formula; system; functional; remark; Bader charge of Ru (ground state) [e]; Bader charge of Ru (with the core hole, counting its charge) [e]
Ru(0001) with a quarter monolayer of atomic oxygen adsorbed at hcp hollows in a (2×2) arrangement; "surface Ru atom (bonded to 9 Ru, and to 2 C of the adsorbate; 1.1 Å below the adsorbate-free surface's top heavy atom) beside intact adsorbed thiophene, coverage = 0.99/nm2"; r2SCAN on r2SCAN+rVV10 geometries; "partly dissociated, with a bond stretched by over 18%; a bond of the surface opens"; 0.10; -0.21